Simulation summary

amorphous Ga-Zn oxide (Ga:Zn = 1:2), Zn atom (bonded to 4 O at 1.92 to 2.05 Å), defect-free, quenched sample 6
functional: DFT-r2SCAN
remark: such values missed their lab check; a learned potential made the glass
electric quadrupole interaction constant C_Q(⁶⁷Zn): -15.6 MHz
asymmetry parameter η of the electric field gradient tensor: 0.56

amorphous ternary oxide containing gallium and zinc in a mole ratio of 1 to 5, Zn atom (bonded to 4 O at 1.92 to 2.12 Å), non-defective cell, melt-quench realization 6
functional: HSE06 on r2SCAN geometries
remark: such values missed their lab check; a learned potential made the glass
electric quadrupole interaction constant C_Q(⁶⁷Zn): 26.9 MHz

amorphous ternary oxide containing indium and zinc in a mole ratio of 1 to 2, Zn atom (bonded to 5 O; to 4 O without the defect; 3.90 Å from the defect) at an O vacancy (charge +2; the missing O was bonded to 2 In and 2 Zn; nearest metals In at 2.4 Å, Zn at 2.5 Å, Zn at 2.7 Å, In at 2.8 Å and Zn at 2.9 Å)
functional: DFT-r2SCAN
remark: such values missed their lab check; a learned potential made the glass; includes a lasting rearrangement of the glass; the sign means little, as η is near 1
electric quadrupole interaction constant C_Q(⁶⁷Zn): -13.2 MHz
asymmetry parameter η of the electric field gradient tensor: 0.90

amorphous Ga-Zn oxide (Ga:Zn = 1:1), Zn atom (bonded to 4 O; to 5 O without the defect; 2.87 Å from the defect) at interstitial H (charge +1; as a hydroxyl; nearest metals Ga at 2.4 Å, Zn at 2.6 Å, Ga at 2.7 Å, Zn at 2.9 Å and Ga at 3.1 Å)
functional: DFT-r2SCAN
remark: such values missed their lab check; a learned potential made the glass; the sign means little, as η is near 1
electric quadrupole interaction constant C_Q(⁶⁷Zn): -22.8 MHz
asymmetry parameter η of the electric field gradient tensor: 0.97

amorphous oxide with a metal composition of In:Ga:Zn = 2:1:3, Zn atom (bonded to 4 O; to 5 O without the defect; 2.47 Å from the defect) at an O vacancy holding two H (charge 0; as two H on metals; the missing O was bonded to 3 In and 1 Zn; nearest metals In at 2.0 Å, In at 2.1 Å, Zn at 2.5 Å, In at 2.6 Å and Zn at 3.2 Å)
functional: HSE06 on r2SCAN geometries
remark: such values missed their lab check; a learned potential made the glass
electric quadrupole interaction constant C_Q(⁶⁷Zn): 21.5 MHz

amorphous ternary oxide containing indium and zinc in a mole ratio of 1 to 5, Zn atom (bonded to 4 O; 3.99 Å from the defect) at interstitial H (charge -1; as H on metal; nearest metals Zn at 1.6 Å, In at 1.9 Å, Zn at 2.2 Å, Zn at 3.1 Å and In at 3.2 Å)
functional: LAK on r2SCAN geometries
remark: such values missed their lab check; a learned potential made the glass; usually not the lowest form at this charge; includes a lasting rearrangement of the glass
electric quadrupole interaction constant C_Q(⁶⁷Zn): 23.6 MHz